First-principles data

When a cobalt-for-magnesium substitution (Co_Mg) in MgZnO2 (Pmc21) (an ordered alloy) is calculated with r²SCAN with HSE06 band edges (remark: this method missed its lab check on levels), the zero phonon line (hole capture at charge 0) is 1.96 eV, the relaxation energy (hole capture at charge 0) is 0.74 eV, the mean phonon energy (hole capture at charge 0) is 63 meV, the lower bound on the Huang Rhys factor (hole capture at charge 0) is 11.8, the classical barrier to nonradiative capture (hole capture at charge 0) is 0.51 eV and the emission width at 300 K (hole capture at charge 0) is 0.55 eV. When Fe solute in OsAl (Pm-3m) (rich limits set by the pure elements or spontaneous vacancies, ignoring other compounds) is calculated with RPBE on r²SCAN geometries (remark: the same calculation in r2SCAN missed its lab check), the equilibrium activation energy of diffusion by Al vacancies, from its most stable site (Os-rich) is 6.15 eV and the equilibrium activation energy of diffusion by Al vacancies, from its most stable site (Al-rich) is 8.21 eV. When SiI3(ads) on (Co,Si)-terminated CoSi(100) with O preadsorbed at 7.7 nm⁻² (1.17 nm² cell) is calculated with RPBE//rev-vdW-DF2 (remark: the same calculation in rev-vdW-DF2 missed its lab check on clean surfaces; the surface itself rearranges; the layer rearranges into a lower form than its reference; an adsorbed state may be short-lived; the layer has a lower arrangement that the search missed), the change in adsorption energy from the clean surface (positive if weaker) is 0.51 eV. We ran ωB97M-V//ωB97X-D3(BJ) on the gas-phase dipolar dissociation AsCl2(NiPr2) + e⁻ → AsCl2⁻ + NiPr2⁺ (rearranged) + e⁻ (remark: not checked against measurements; a ground state's spin is unsure) and found that its thermochemical threshold energy at 0 K is 5.37 eV. When the reaction intermediate of aqueous Hf–N bond cleavage by HCl in HfF3-NH2, a molecular cluster representing the oxidized surface of Hf nitride (3 further explicit waters, etchant at 1 mol/L, its parts already together, a path on which the metal first binds the new group; at this point: with the bond whole and a new group other than water on the metal) is calculated with B3LYP-D4/C-PCM, the Hf-N distance (bond to the leaving group) is 2.344 Å. When the band of the torsion of OH bonded to Si (the lower in wavenumber of 2 such; one mode per cell) at the reacting site after the step O-H* + SiMe3(NEt2) → O-SiMe2(NEt2)* + CH4 on SiO2(101) (α-cristobalite, 4.9 single silanols/nm²) (1.6 nm² cell) is calculated with DFT-PBEsol (remark: such values missed their lab check in r2SCAN+rVV10; the product may have lower forms; less sure, as it couples to atoms that were held), the harmonic wavenumber is 710 cm-1. We ran PBEsol on r²SCAN geometries on an extra Mn atom in porous organosilicate glass (SiCOH) with two methyl groups to three Si (charge 0, mean over cells' lowest sites) (remark: not checked against measurements; the glass is a bond-switching model) and found that its solution energy (against bulk Mn) is 3.41 eV and its solution energy (against a free Mn atom) is -1.14 eV. When an O atom (bonded to 1 Ga and 2 Zn; 2.95 Å from the defect) at an O vacancy (charge 0; the missing O was bonded to 2 Ga and 1 Zn; nearest metals Ga at 1.2 Å, Ga at 1.5 Å, Zn at 2.7 Å, Ga at 3.5 Å and Zn at 3.6 Å) in amorphous Ga-Zn oxide (Ga:Zn = 2:1) is calculated with DFT-r2SCAN (remark: not checked against measurements; a learned potential made the glass; includes a lasting rearrangement of the glass; with the core hole its sign may differ), the initial-state O 1s binding-energy shift (relative to its element's mean in the defect-free film) is -0.44 eV and the initial-state O 1s binding-energy shift (relative to the same atom without the defect) is 0.31 eV. We ran harmonic transition-state theory on r²SCAN+rVV10//rev-vdW-DF2 on the decomposition of chemisorbed or physisorbed CH3CH2CH2CH3 to surface-bound CH3CH2CH2CH2 and H on Al/Ru-terminated RuAl(110) (remark: the same calculation in rev-vdW-DF2 missed its lab check on barriers; the slab's lower magnetic state isn't used) and found that its log10 of the forward rate constant in s⁻¹ (200 °C) is 6.8, its log10 of the forward rate constant in s⁻¹ (300 °C) is 7.7, its log10 of the forward rate constant in s⁻¹ (400 °C) is 8.4, its log10 of the backward rate constant in s⁻¹ (300 °C, per site at unit coverages) is 4.5 and its log10 of the reaction probability per collision from the gas (300 °C) is -1.7. We ran LAK ΔSCF on r²SCAN geometries on a Zn atom (with a share of the trapped electrons; neighbours O at 1.94, 2.00 and 2.21 Å; nearest metal Zn at 2.48 Å; 2.31 Å from the defect) at interstitial H (charge -1; as a hydroxyl; nearest metals Zn at 2.3 Å, Zn at 2.4 Å, Zn at 2.6 Å, Zn at 2.7 Å and Ga at 3.0 Å) in amorphous gallium zinc oxide with an atomic Ga:Zn ratio of 1:2 (remark: not checked against measurements; a learned potential made the glass; metals trap two of the electrons, and in HSE06 such forms are almost never as stable as charge +1; includes a lasting rearrangement of the glass; without the cell's charged background, about 0.2 eV higher per unit of positive charge) and found that its core-level Zn 2p binding-energy shift (relative to its element's mean in the defect-free film) is -0.34 eV. We ran optB86b-vdW on r²SCAN geometries on platinum diffusing by the vacancy mechanism in HfC (Fm-3m) (on C's site, paired with a vacancy of C, rich limits set by the pure elements or spontaneous vacancies, ignoring other compounds) (remark: the same calculation in r2SCAN missed its lab check; diffusion in real samples may be far faster) and found that its activation energy of diffusion with equilibrium vacancies (Hf-rich) is 3.74 eV and its activation energy of diffusion with equilibrium vacancies (C-rich) is 5.16 eV. We ran LAK on r²SCAN geometries on an In atom (bonded to 5 O; to 6 O without the defect; 2.54 Å from the defect) at an O vacancy holding one H (charge +1; as H on metal; the missing O was bonded to 3 In; nearest metals In at 2.1 Å, In at 2.3 Å, In at 2.5 Å, Zn at 3.4 Å and In at 3.5 Å) in amorphous oxide with a metal composition of In:Ga:Zn = 5:1:6 (remark: such values missed their lab check, which had only other elements; a learned potential made the glass) and found that its quadrupole coupling C_Q of ¹¹⁵In is 302 MHz. We ran HSE06//r²SCAN+rVV10 on the reaction 1/2 H2(g) → H(surface) on initially bare GaAs(110), after adsorbing 3.0 H per nm² (1.35 nm² cell) (remark: r2SCAN+rVV10 missed its lab check on metals) and found that its mean reaction energy (from zero up to this coverage) is -0.09 eV and its mean reaction energy (from 1.5 per nm² up to this coverage) is -0.13 eV. When a phosphorus–titanium defect pair (P_Si–Ti_Hf) in zircon-type HfSiO4 (charge -3, spin 1, about C1 symmetry, nucleus: P with 3 O at 1.56 to 1.60 Å and 1 Si at 2.33 Å, part of the defect, 2.88 Å from the atom with the most spin) is calculated with r²SCAN on HSE06 geometries, the net spin on the atom (in its Voronoi cell) is 0.015 electrons. When a C atom (in C4H12N2Sb; bonded to 3 H and N; one of 4 alike) of the adsorbed product of the step O-H* + Sb(NMe2)3 → O-Sb(NMe2)2* + HNMe2 on (0001)-oriented α-Al2O3 with its surface hydroxylated to 15.3 bridging OH per nm² (coverage 0.73 per nm²) is calculated with r²SCAN on r²SCAN+rVV10 geometries (remark: the product may have lower forms; less sure, as electrons probably drifted into a level that the hole pulls down), the Bader charge of C (with the core hole, counting its charge) is -0.74 e and the adsorbate's gain of Bader electrons with the core hole (which overstates the charge transfer) is 0.12. We ran r²SCAN+rVV10 with PBEsol's Born charges and ε∞ on a rutile (TiO2)_12 cell with B occupying 3 of the Ti sites and 1 of the interstitial sites (lowest arrangement found, stress-free, space group P1, the ideal rutile cell's axes a ≤ b, single domain at 0 K and fixed strain) (remark: this method missed its lab check; the rutile cell is partly reconstructed; the rutile cell can't hold a distortion that may lower it; the cell is polar, so this may be a frozen ferroelectric's response; undoped rutile TiO2 comes out much too soft) and found that its lowest principal static permittivity is 35.7, its middle principal static permittivity is 37.5 and its highest principal static permittivity is 57.7. When an oxygen–silicon defect pair (O_N–Si_B) in h-BN (at the measured lattice, charge -1, spin 1/2, about C1 symmetry, nucleus: B with 3 N at 1.43 to 1.46 Å, 2.69 Å from the atom with the most spin) is calculated with r²SCAN on HSE06 geometries (remark: this charge is never the stable one; in a test radical the isotropic part was over 25% off the all-electron value), the isotropic ¹¹B hyperfine coupling a is 12.7 MHz and the axial ¹¹B hyperfine coupling b (A∥ = a + 2b) is 0.97 MHz. We ran DD-r²SCAN on C on O's site next to La on Zr's site in monoclinic ZrO2 (P21/c) (in its lowest form at each charge) (remark: the supercell may bias an open shell's anisotropy; not checked against measurements) and found that its slope of the formation energy with tensile biaxial strain in the (001) plane (charge 0) is -232 meV/% and its slope of the formation energy with tensile strain under uniaxial stress along [100] (charge 0) is -69 meV/%. When wurtzite ZnO with Ce on 2.08% of the cation sites and compensating vacancies on 2.08% of the cation sites (stress-free, one quasi-random Zn46CeO48 cell) is calculated with DFT-r2SCAN (remark: the same calculation in r2SCAN+rVV10 missed its lab check), the optical permittivity perpendicular to c is 4.39 and the optical permittivity along c is 4.47. When a wurtzite Al0.67Sc0.33N(0001) film sandwiched between Ti-terminated TiN(111) electrodes under short-circuit conditions (8 cation planes thick, ordered alloy with zigzag chains of the rarer cation, rock-salt TiN strained to fit the film, abrupt single-domain model, with 1/3 N removed and 1/3 O added for each outermost cation at its top interface) is calculated with TASK on r²SCAN+rVV10 geometries (remark: not checked against measurements; the electrode is strained by up to 5.6%), the difference between the polarities in the two interfaces' mean electron barrier (polarized up minus down) is -0.45 eV. We ran rev-vdW-DF2 on the band of the skeletal bend at N bonded to two C and two Ru (mixed with the antisymmetric Ru-N stretch of N bonded to two C and two Ru; the 2nd highest in wavenumber of 3 such; one mode per cell) at the reacting site after the step Ti(NMe2)4 → Ti(NMe2)3* + NMe2* on Ru(0001), with a quarter layer of O in hcp hollows (2×2) (1.0 nm² cell) (remark: not checked against measurements; the product may have lower forms) and found that its infrared intensity (per cell, field normal to the surface) is 0.1 km/mol. When (Sc,V)-codoped HfO2 in the non-polar Pbcn phase, with Sc on 6.25% and V on 6.25% of cation sites (stress-free, one quasi-random Hf28Sc2V2O64 cell) is calculated with HSE06 on r²SCAN+rVV10 geometries (remark: not checked against measurements), the energy relative to the polar Pca21 phase is -35.4 meV per formula unit. When an aluminum–yttrium defect pair (Al_Hf–Y_Hf) in HfZrO4 (Pc) (polar orthorhombic phase, Hf and Zr in alternate (001) planes, charge -1, spin 1/2, about C1 symmetry, nucleus: Y with 7 O at 2.14 to 2.56 Å, part of the defect, 2.56 Å from the atom with the most spin) is calculated with r²SCAN on HSE06 geometries (remark: this charge is never the stable one), the net spin on the atom (in its Voronoi cell) is 0.001 electrons. We ran r²SCAN+rVV10 on r²SCAN geometries on interstitially incorporated W in amorphous SiO2 (Fermi level at mid-gap) (remark: not checked against measurements; a learned potential made the glass; no lower charge was tried) and found that its most stable charge state is 1 e. We ran r²SCAN+rVV10 on zinc blende ZnO with Li on 8.33% of the cation sites and B on 8.33% of the cation sites (stress-free, one quasi-random Zn40Li4B4O48 cell) (remark: not checked against measurements) and found that its lattice constant a is 4.451 Å. When nickel solute at the Σ11[1-10](332) symmetrical tilt grain boundary in face-centered cubic copper (substituting for Cu 2.4 Å from the boundary plane, one solute atom per 1.20 nm²) is calculated with DFT-r2SCAN (remark: this method missed its lab check), the segregation energy from a substitutional site in bulk Cu (negative if bound) is 0.04 eV. We ran DFT-PBEsol on perovskite SrHfO3 with 1 Ce for Hf in 8 formula units (stress-free, space group P-1, pseudocubic axes a ≤ b ≤ c, single domain at 0 K and fixed strain) (remark: the same calculation in r2SCAN+rVV10 missed its lab check) and found that its lowest principal static permittivity is 28.3, its middle principal static permittivity is 29.3 and its highest principal static permittivity is 36.8. We ran r²SCAN+rVV10 on an O atom (bonded to Ru; one of 2 alike) of intact adsorbed RuO4 on chlorinated rutile TiO2(110), with 2.6 terminal Cl and 2.6 bridging Cl per nm² (coverage 0.87 per nm²) and found that its bond length O-Ru is 1.67 Å and its height above the adsorbate-free surface's top heavy atom is 1.6 Å. We ran DFT-r2SCAN on an In atom (bonded to 5 O; to 6 O without the defect; 3.99 Å from the defect) at an O vacancy (charge 0; the missing O was bonded to 1 In, 2 Ga and 1 Zn; nearest metals In at 1.6 Å, Ga at 1.7 Å, Ga at 2.3 Å, Zn at 2.8 Å and Ga at 3.4 Å) in amorphous In-Ga-Zn oxide (In:Ga:Zn = 2:3:1) (remark: not checked against measurements; a learned potential made the glass; with the core hole its sign may differ) and found that its initial-state In 1s binding-energy shift (relative to its element's mean in the defect-free film) is 0.01 eV and its initial-state In 1s binding-energy shift (relative to the same atom without the defect) is -0.01 eV. When one N2 molecule on free-standing pristine graphene (at the transition state for passing through) is calculated with r²SCAN+rVV10 (remark: bonds of the sheet break open; the gas bonds to the opening on its way, and may stay there), the largest displacement of an atom of the sheet is 1.17 Å, the deformation energy of the sheet is 13.83 eV and the net spin moment is 0.00 μB. When the Ga-Sb hydrolysis step in acidic wet etching of GaSb (modeled by the Ga(OH)2(H2O)-SbH2 cluster) with aqueous H3O⁺ (3 further explicit waters, etchant at 1 mol/L, hydrolysis) is calculated with r²SCAN-D4/SMD//B3LYP-D4 (remark: this method missed its lab check; includes the metal's uptake of water; the metal may hold too few waters), the Gibbs energy of the intermediate relative to the separated reactants (with the bond whole and no new group other than water on the metal, 25 °C) is 24.8 kJ/mol and the Gibbs energy of the product complex relative to the separated reactants (25 °C) is 6.7 kJ/mol. When decohesion at a (111) layer of rhodium atoms substituting for iridium in Ir (Fm-3m) (3.91 Rh per nm² or 1 per 4 primitive cells of the plane, neutral cell, cut between atomic planes 2.22 Å apart, with Rh in the crystal before cleaving) is calculated with DFT-r2SCAN (remark: estimated from the stress that remains), the expansion normal to the sheet is -0.02 Å.